Calculated properties

According to r2SCAN, Ti3Co (Immm) (+3% shear strain between [100] and [001]) has a ⟨d_NN⟩ of 2.524 angstrom, a d_min(Ti–first shell) of 2.476 angstrom and a distance from titanium to the furthest atom in its first coordination sphere of 3.250 angstrom.
According to sX-LDA, Hg2Mg4S3Se3 (P3m1, #156) has a calculated band-gap energy of 1.53 eV.
According to r2SCAN, Ba4BiCl5 (Immm, #71) has an average volume per atom of 38.7 Å3/atom.
According to mBEEF, CaSiTeO6 (P-6c2, #188) has an average volume per atom of 12.1 Å3/atom.
According to HISS, BaSrCa2P2O (I4mm, #107) (+0.5% [001] uniaxial strain) has a calculated direct gap E_g,dir of 1.780 eV, an elastic strain energy of 0.165 meV per atom and an axial stress under uniaxial loading (tensile positive) of 0.428 GPa.
According to r2SCAN, TiRuAl2 (F-43m, #216) ((001)-plane biaxial strain: +2.4%) has an elastic strain energy of 5.733 meV per atom and an average in-plane normal stress (+ tensile, − compressive) of 2.939 GPa.
At the AM05 level, Ca2ScTaO6 (I4/m, #87) (remark: doubtful) shows a m_h* (harmonic average over directions) of 0.792 m_0.
According to r2SCAN, Li3Zr3Pd2PtGa3 (Imm2, #44) (remark: doubtful) has a m_h* (harmonic average over directions) of 0.789 m_0.
At the rev-vdW-DF2 level, MgGeBi2 (I-42d, #122) (remark: doubtful: it includes the strain energy of another functional's geometry) shows an enthalpy of formation of 0.08 eV/atom.
At the LDA+U level, SrFeOsO6 (P312, #149) (remark: doubtful) shows a total magnetic moment per atom of 0.45 μB per atom.
As measured, LiInS2 (orthorhombic, Pna21) has a density of 3.54 g/cm³. At the r2SCAN level, LiInS2 (I4/mcm) shows a mass per unit volume of 3.703 g cm⁻³, a ⟨d_NN⟩ of 2.634 angstrom, a cell parameter a of 7.153 angstrom, a lattice parameter c of 6.517 angstrom and a mean Li-site bond distance (CN = 10) of 3.114 angstrom.
According to LDA, Ca2CdZn3Te6 (P3m1) (remark: without LO-TO splitting) has a maximum zone-center phonon frequency (no LO-TO splitting) of 252 cm^-1.